{"compound": "Sn2TiS2Se4", "space_group": "P-3m1, no. 164", "method": "r2SCAN+rVV10", "hole effective mass (harmonic mean over directions) [m_0]": 0.481}
{"compound": "HfZrSnS3Se3", "space_group": "Cm, no. 8", "system": "on the lattice of HfZrTiS3Se3", "method": "rev-vdW-DF2", "remark": "doubtful", "extinction coefficient k at 589 nm": 1.773}